Calculated properties

compound & case & functional & remark & result \\
\hline
MgO(100) slab, bare before O was replaced by 2 F at 0.7 per nm² & recoil ejection of F from the surface, PKA: outermost F with 2 F–Mg bonds to the surface, direction: outward normal, cell: 1.41 nm², temperature: 0 K & DFT (r2SCAN) & on a coarse k-mesh that may miss the band edges & computed E$_{g}$ (slab, before recoil) 4.19 eV \\
amorphous oxide with a metal composition of In:Ga:Zn = 2:3:1 & O atom (bonded to 1 Ga and 2 Zn; 3.37 Å from the defect) at an O vacancy holding two H (charge 0; as two H on metals; the missing O was bonded to 2 In and 1 Ga; nearest metals Ga at 1.8 Å, In at 2.1 Å, In at 2.5 Å, Ga at 3.0 Å and Zn at 3.0 Å) & LAK on r2SCAN geometries & such values missed their lab check; a learned potential made the glass & ¹⁷O NMR quadrupolar coupling parameter C_Q 4.15 MHz \\
regular Si–Si bond with 2 extra F near the interface of SiO$_{2}$ on Si$_{0.75}$Ge$_{0.25}$(001) strained to the silicon lattice & 1.5 angstroms inside the Si$_{0.75}$Ge$_{0.25}$ from interface 1 & DFT (r2SCAN) & one site in one model; includes a wider rearrangement of the stack; not checked against measurements & binding energy of 2 F relative to free atoms (positive = bound), in charge state +2 before and after 10.45 eV \\
gas-phase RhCl3 + Si2H6 → Rh(SiH3)2Cl3 oxidative addition transition state & 2-step triplet route, step 2 & ωB97X-D3(BJ) & - & scissile Si–Si bond distance 2.54 angstrom; Mayer bond index of the scissile Si–Si bond 0.48; Rh-Si distance, shorter of the reaction's new bonds 2.36 angstrom; Mayer bond order of the shorter Rh-Si bond formed in the reaction 0.67; Rh–Si distance for the longer bond formed in the reaction 2.45 angstrom; Mayer bond order of the longer Rh-Si bond formed in the reaction 0.65 \\
one scandium atom replacing a host atom 1.9 Å beneath the (0001) face of ferromagnetic cobalt & - & r2SCAN+rVV10 on rescaled rev-vdW-DF2 geometries & the same calculation in rev-vdW-DF2 missed its lab check on pure metals & E$_{f}$(Sc_Co) vs. solid Sc and FM bulk Co 0.48 eV; segregation energy relative to the equivalent site 4.0 Å below the surface (negative if this site is favored) -0.07 eV \\
bare rutile SnO2(110) & ordered monolayer of the amine C12H27N (R-NH2 → RNH2*, R = dodecyl), 2.33 molecules per nm², 1 per cell & rev-vdW-DF2 & this kind of calculation missed its lab check; sensitive to the slab's thickness; such changes were mostly too negative & Φ$_{coated}$ − Φ$_{uncoated}$ (step in E$_{vac}$ at zero band bending) -2.22 eV \\
3C-SiC & N$_\text{i}$, total magnetization (μB): 0 for q = +1, 1 for q = 0 & DFT (r2SCAN) & the spin is unsure; a lower electronic state was found; this method missed its lab check & E(0/+1) - E$_{VBM}$ 0.71 eV; E$_{CBM}$ - E(0/+1) 1.01 eV \\
monoclinic HfO$_{2}$ & Zr$_\text{Hf}$–Zr$_\text{Hf}$ pair, charge -1, spin 1/2, about C1 symmetry, nucleus: O with 2 Hf at 2.11 to 2.25 Å and 2 Zr at 2.15 to 2.21 Å, 2.21 Å from the atom with the most spin & r2SCAN on HSE06 geometries & in a test radical the isotropic part was over 25% off the all-electron value & ¹⁷O Fermi contact term -4.07 MHz; uniaxial hyperfine constant b of the oxygen-17 nucleus (A∥ = a + 2b) -5.96 MHz \\